Y2Ag2S2TeSe (P1) by DFT (PBEsol) → mh* (harmonic average over directions) 0.401 mₑ, GH 27.84 GPa, VRH-averaged elastic modulus E 72.62 GPa, highest Gamma-point phonon wavenumber of the calculated cell 283.2 cm^-1, formation energy referenced to the P21 phases of YAgSSe and YAgSTe 4.995 meV per atom, Poisson's ratio from the Hill-averaged bulk and shear moduli 0.304
Cs2Tl3I2Br3 (C2/m) by r2SCAN meta-GGA → mh* (harmonic average over directions) 0.893 mₑ, formation energy referenced to the C2/m phases of Cs2Tl3I5 and Cs2Tl3Br5 7.985 meV per atom
K4AgAu3Zr2S8 (C2) by DFT (PBEsol) (remark: doubtful) → mh* (harmonic average over directions) 0.695 mₑ
InTaOBr4 (C2), atomically thin sheet, 2L by DFT (PBEsol) → mh* (harmonic average over directions) 0.412 mₑ
ZnIn2Se4 (P3m1) by r²SCAN+D3(BJ) → mh* (harmonic average over directions) 0.225 mₑ
C3NH5Br (P-1), atomically thin sheet, 2L by rVV10 (remark: doubtful) → mh* (harmonic average over directions) 8.048 mₑ
MgGaAlSe2S2 (C2) by DFT-LDA → mh* (harmonic average over directions) 0.502 mₑ
ZrSe2 (P63mc), sheet, 3 layers by LDA (VWN) (remark: doubtful: the gap is so narrow that the bands may be inverted) → mh* (harmonic average over directions) 0.167 mₑ
Mg2CdHgSe4 (Cm) by HSE06 hybrid DFT → mh* (harmonic average over directions) 0.321 mₑ, formation energy referenced to the R3m phases of Cd3HgSe4 and Mg3HgSe4 1.302 meV per atom
CsKSiH6 (F-43m) by DFT (PBEsol) → mh* (harmonic average over directions) 1.414 mₑ, GH 9.32 GPa, VRH-averaged elastic modulus E 23.99 GPa, C11 31.81 GPa, C12 12.31 GPa
Os2SiGe (P21) by TPSS (remark: doubtful) → mh* (harmonic average over directions) 1.209 mₑ
CsIBr (Cm) by DFT (PBEsol) (remark: doubtful) → mh* (harmonic average over directions) 0.555 mₑ
CsCdInP2 (C2/m) by PBEsol+D3 → mh* (harmonic average over directions) 0.750 mₑ
LiSr4Ta3O12 (Im-3m) by DFT (PBEsol) (remark: doubtful) → mh* (harmonic average over directions) 1.556 mₑ
MgZn2HgSTe3 (Amm2) by PBEsol+D3 (remark: doubtful: the gap is so narrow that the bands may be inverted) → mh* (harmonic average over directions) 0.107 mₑ
Au2BrI (P42cm), sheet, 4 layers by rVV10 → mh* (harmonic average over directions) 0.429 mₑ
Lu3NbO7 (Cmcm) by r2SCAN meta-GGA → mh* (harmonic average over directions) 2.925 mₑ
Ra2GeO4 (I4/mmm) by r2SCAN meta-GGA → mh* (harmonic average over directions) 1.484 mₑ
Mo3S2Se4 (Cm) by r²SCAN+D3(BJ) → mh* (harmonic average over directions) 0.833 mₑ
Cd6Se4TeS (C222) by r2SCAN meta-GGA → mh* (harmonic average over directions) 0.260 mₑ, GH 15.27 GPa, VRH-averaged elastic modulus E 41.65 GPa, formation energy referenced to the I-4m2 phases of Cd3Se2Te and Cd3Se2S 1.942 meV per atom, Poisson's ratio from the Hill-averaged bulk and shear moduli 0.364, isotropic aggregate VP 3.626 km/s
SiGe5O12 (Cm) by DFT (PBEsol) (remark: doubtful) → mh* (harmonic average over directions) 3.716 mₑ
quadruple perovskite YMn3Al4O12 by DFT (PBEsol) (remark: not the ground state) → mh* (harmonic average over directions) 2.414 mₑ, GH 136.9 GPa, VRH-averaged elastic modulus E 341.1 GPa, C11 397.7 GPa, C12 137.4 GPa, C44 141.5 GPa
Bi2Te3 (R3m), atomically thin sheet, 3L by r²SCAN+D3(BJ) → mh* (harmonic average over directions) 2.217 mₑ
NiTaO4 (I41md) by r²SCAN+rVV10 → mh* (harmonic average over directions) 3.213 mₑ, maximum atom-resolved spin moment 0.976 Bohr magnetons